crystal	case	theory	remark	result
GeS2 with an amorphous structure	one Ar atom, bottleneck of one cell, d(center–nearest atom) = 2.48 Å in the unperturbed host, guest–host d_min = 3.02 Å for Ar···S	PBE0-D3(BJ) on r²SCAN+rVV10 geometries	not checked against measurements; a learned potential made the glass; the top is approximate, as no saddle converged	barrier to permeation (highest point of the easiest path through the glass, relative to the free gas) 0.67 eV; barrier to diffusion (highest point of the easiest path through the glass, relative to the lowest site) 0.80 eV
clean (111) surface of iridium	Cl atom (bonded to Al) of intact adsorbed AlCl3, areal coverage of 0.98 per square nanometer	r²SCAN ΔSCF on r²SCAN+rVV10 geometries	its lab check passed, but had no case like this	core-level Cl 2p3/2 binding energy (from the Fermi level, calibrated to one measured line) 198.15 eV